Computed values

formula & symmetry & system & theory & remark & result \\
\hline
monoclinic hafnium dioxide & - & Nb substitutional on Hf adjacent to a Mg substitutional on Hf (Nb$_\text{Hf}$–Mg$_\text{Hf}$), charge 0, spin 1/2, about C1 symmetry, nucleus: O with 1 Mg at 2.17 Å and 2 Hf at 2.17 to 2.23 Å, with the most spin & HSE06 & this charge is never the stable one & isotropic hyperfine parameter a for ¹⁷O -44.5 MHz; anisotropic part b of the ¹⁷O hyperfine interaction (A∥ = a$_{iso}$ + 2b) -126 MHz; ¹⁷O NQCC -14.9 MHz; quadrupole asymmetry parameter 0.08; integrated spin magnetization in the atom's Voronoi volume 0.860 electrons; atomic s spin population ρ$_{s}$ (PAW sphere) 0.012 electrons \\
alpha-aluminium oxide & R-3c, #167 & Be substitutional on Al (Be$_\text{Al}$), charge +2, spin 3/2, about C3 symmetry, nucleus: Al with 6 O at 1.85 to 1.97 Å, 3.41 Å from the atom with the most spin, mean of 3 alike & r²SCAN on HSE06 geometries & the isotropic part lacks core polarization & ²⁷Al Fermi contact coupling A$_{iso}$ -1.86 MHz; axial part b of the aluminum-27 hyperfine interaction (A∥ = A$_{iso}$ + 2b) 0.20 MHz \\
In3AlAs4 & P-43m & Bi on As's site, an ordered alloy & DD-RSH-CAM & - & only stable charge state q 0.00 e \\
gas-phase dissociation Ni(dmae)2⁺ → Ni(dmae)⁺ + dmae & - & dmae: 2-dimethylaminoethoxo & ωB97M-V//ωB97X-D3(BJ) & not checked against measurements & dissociation energy (T = 0 K) 4.48 eV \\
4H-carborundum & - & Sc substitutional on Si adjacent to an O substitutional on C (Sc$_\text{Si}$–O$_\text{C}$), 4H, charge state 0, S = 1/2, hexagonal C and quasi-cubic Si sites, approximately C1 symmetry & PBEsol on HSE06 geometries & - & net spin magnetization summed over all C sites 0.23 electrons; net spin magnetization summed over all O sites 0.10 electrons; net spin magnetization summed over all Sc sites 0.09 electrons; net spin magnetization summed over all Si sites 0.59 electrons \\
amorphous In-Ga-Zn-O (In:Ga:Zn = 2:1:1) & - & O atom (bonded to 3 In and 1 Zn; 3.78 Å from the defect) at an O vacancy holding one H (charge -1; as H on metal; the missing O was bonded to 2 In and 1 Ga; nearest metals In at 2.0 Å, In at 2.1 Å, Ga at 2.1 Å, Zn at 2.7 Å and Zn at 3.2 Å) & r2SCAN & such values missed their lab check; a learned potential made the glass; it may ionize in a larger cell; metals trap two of the electrons, and in HSE06 such forms are almost never as stable as charge +1 & ¹⁷O NMR quadrupolar coupling parameter C_Q -2.06 MHz; η (EFG) 0.84 \\
rutile tin(IV) oxide & P4$_{2}$/mnm, #136 & In substitutional on Sn (In$_\text{Sn}$), charge +1, spin 1, about C2v symmetry, nucleus: Sn with 6 O at 2.01 to 2.18 Å, 2.18 Å from the atom with the most spin, mean of 2 alike & DD-PBE0 on HSE06 geometries & the isotropic part lacks core polarization & ¹¹⁹Sn isotropic hyperfine parameter 54.7 MHz; anisotropic ¹¹⁹Sn hyperfine coupling constant b (A∥ = a + 2b) 2.76 MHz \\
amorphous oxide of In and Ga in the atomic ratio 1:5 & - & Ga atom (bonded to 5 O; 3.55 Å from the defect) at an O vacancy (charge 0; the missing O was bonded to 1 In and 2 Ga; nearest metals Ga at 1.5 Å, Ga at 1.7 Å, In at 2.2 Å, Ga at 3.5 Å and Ga at 3.6 Å) & r2SCAN & such values missed their lab check; a learned potential made the glass & ⁷¹Ga quadrupole coupling constant (C_Q) 15.6 MHz; η (EFG) 0.51 \\
amorphous In$_{2}$O$_{3}$ & - & O atom (bonded to 4 In; 3.10 Å from the defect) at an O vacancy holding two H (charge +2; as one H on metal and a hydroxyl; the missing O was bonded to 4 In; nearest metals In at 2.1 Å, In at 2.1 Å, In at 2.4 Å, In at 2.6 Å and In at 3.5 Å) & HSE06 on r²SCAN geometries & such values missed their lab check; a learned potential made the glass; the sign means little, as η is near 1 & ¹⁷O NMR quadrupolar coupling parameter C_Q -1.31 MHz \\
amorphous Ga-Zn oxide (Ga:Zn = 5:1) & - & Ga atom (bonded to 5 O at 1.87 to 2.03 Å), defect-free, quenched sample 4 & r2SCAN & such values missed their lab check; a learned potential made the glass & ⁷¹Ga quadrupole coupling constant (C_Q) -21.2 MHz; η (EFG) 0.45 \\
Ti & P63/mmc & free-standing 1.07 nm diameter [0001] nanowire, 24 atoms per repeat, 300 K, current along the wire & r2SCAN & not checked against measurements; magnetic here, unlike the bulk, perhaps spuriously; functionals differ widely on its moments & conductance in the ballistic limit 5.04 G₀; Sharvin conductance per unit cross section G$_{Sh}$/A 0.436 ×10¹⁵ S/m²; per-area ballistic conductance ratio (G/A)/(G/A)_bulk 0.635; (σ/τ)/(σ/τ)_bulk at equal constant τ 0.453; percentage of ballistic conductance from the spin channel that dominates transport 50 % \\
InGaZnO4 & P2/m & Li on Zn's site next to interstitial F, Ga and Zn ordered in rows, charge -1, spin 1/2, about C1 symmetry, nucleus: In with 6 O at 2.14 to 2.23 Å, 5.04 Å from the atom with the most spin & HSE06 & the isotropic part lacks core polarization & principal ¹¹⁵In hyperfine coupling constant of smallest magnitude -3.64 MHz; indium-115 hyperfine tensor eigenvalue with the second-largest absolute value -4.11 MHz; largest-magnitude principal component of the indium-115 hyperfine interaction -4.17 MHz \\
interstitial F in a stack of monoclinic ZrO2(010) between TiN(001) electrodes with 5.5 more O per nm² & - & 2.4 Å inside the electrode from interface 1, 9.2×10¹³ per cm² & PBEsol & one site in one model; the defect moves or rebonds away from this site; not checked against measurements & formation energy at the Fermi energy of the electrode, using the F$_{2}$ molecule as the chemical potential reference -0.59 eV \\
a-Zn$_{2}$SiO$_{4}$ & - & reaction Si-O + NH3 → Si-NH2 + H-O of one molecule with one Si-O bond, one representative site: d(Si–O) = 1.64 Å, attacked Si neighbors 4 O, leaving O neighbors 1 Si + 2 Zn, ∠Si–O–X = 121°, 125° from this bond & r²SCAN on r²SCAN+rVV10 geometries & the same calculation in r2SCAN+rVV10 missed its lab check on reaction energies; a learned potential made the glass; other bonds change too; the search is unsure in glasses with a metal & ΔE$_{rxn}$ (vs. free molecule + empty glass, negative = favourable) 1.51 eV \\
gas-phase dissociation Zr(NHtBu)(OMe)3 → Zr(OMe)3 + NHtBu & - & - & PBE0-D3(BJ)//ωB97X-D3(BJ) & not checked against measurements & BDE at 0 K 3.87 eV \\
second transition state in the aqueous cleavage of the Si-N bond of Si(NH2)2-NH in the ring Si(NH2)2NH(SiH2NH)3 (a cluster model of silicon nitride) by HF2⁻ & - & 3 further explicit waters, etchant at 1 mol/L, associative path; at this point: 2 H transfers & ωB97M-V/SMD//B3LYP-D4 & - & WBI of the Si–N bond to the leaving group 0.53; IAO charge on the central Si atom 1.75 e; IAO partial charge of the leaving nitrogen atom -0.97 e \\